orthorhombic Mn2PtPd (110) surface [Pmmm], d_slab = 4.4 Å
functional: PBEsol+DMFT
remark: not the ground state
largest long-lived d-shell local moment in the paramagnetic state: 4.126 μ_B
maximum instantaneous local moment of a d shell: 4.197 μ_B

RbVBr3, (10-10)-oriented film, around 13 angstroms thick, outermost rubidium swapped out for cesium
functional: PBEsol+DMFT
largest long-lived d-shell local moment in the paramagnetic state: 2.954 μ_B
maximum instantaneous local moment of a d shell: 3.046 μ_B